Computed values

compound  space group  system  experimental value  functional  remark  conduction band minimum below the vacuum level [eV]
(1 0 0) AuAsO4 surface  I-4, No. 82  6.0 Å thick film  -  DFT-r2SCAN  -  6.04
(11-20) Zn5S2SeTe2 surface  R3m, No. 160  8.1 Å thick film  -  DFT (LDA)  -  3.76
(1 0 0) LaAgO surface  P4/nmm, No. 129  8.0 Å thick film  -  DFT-PBEsol  -  2.53
HgZnTe2  Pna21  (100) surface, 11.5 Å film  -  DFT-PBEsol  -  4.11
Sr2Cu2ZnO2S2  I4/mmm  (100) surface, 7.9 Å film  -  DFT-r2SCAN  -  3.08
(1 1 0) In6HgTe4 surface  P-1, No. 2  8.1 Å thick film  -  r2SCAN+SOC  -  4.00
(1 0 0) Sn5SSe4 surface  C2/m, No. 12  6.0 Å thick film  -  DFT (LDA)  -  4.45
AgMnBr3  C2/m  (010) surface, 12.2 Å film  -  HISS  -  3.61
Pt3TeS4Se  -  neutral Se-on-S antisite (site 2 of 2) in a sheet, 36-atom supercell  -  r2SCAN+rVV10  doubtful  4.00
MgTiN2  R-3m  (11-20) surface, 13.5 Å film  -  r2SCAN+D3(BJ)-ATM  -  3.27
(0 1 0) SrI2 surface  Pbca, No. 61  22.7 Å thick film  -  HISS  -  2.53
InGa3Te2Se2  Cm  sheet, 1 layer  -  DFT-r2SCAN  doubtful  4.32
InAlTe3  Cc  (010) surface, 19.3 Å film  -  N12-SX  -  3.82
(11-20) CsScCdBr6 surface  P312, No. 149  7.0 Å thick film  -  DFT-r2SCAN  -  3.70
(0 1 0) NaCa3Bi2H surface  Immm, No. 71  9.4 Å thick film  -  HISS+SOC  -  2.07
CaZrP2  -  (11-20)-oriented film, roughly 9 angstroms thick, using the ordered phase's crystallographic axes, outermost calcium atoms replaced by cadmium  -  DFT-HSE06  -  4.61
(0 1 0) In5As2Sb3 surface  Cm, No. 8  6.7 Å thick film  -  DFT-r2SCAN  -  4.37
(1 0 0) KAuCl2 surface  C2/m, No. 12  4.1 Å thick film  -  HISS+SOC  -  1.67
AgCuF3  Pnma  (100) surface, 8.3 Å film  -  HISS  doubtful  4.19
AgCuIn2S4  I-42m  (100) surface, 14.1 Å film  -  vdW-DF3-opt2  -  5.67
(10-10) Sc2Te3 surface  R-3, No. 148  8.1 Å thick film  -  HISS  -  4.39
(0 1 0) Al4PAsSb2 surface  Cm, No. 8  8.3 Å thick film  -  DFT-PBEsol  -  4.33
(0 1 0) KGeF2Cl surface  P2_1/m, No. 11  5.9 Å thick film  -  DFT-PBEsol  -  2.32
(1 1 1) fluorite CeO2 surface  -  12.5 Å thick film  CeO2 (Fm-3m): electron affinity 4 eV (from conduction band minimum versus vacuum)  DFT-r2SCAN  -  4.41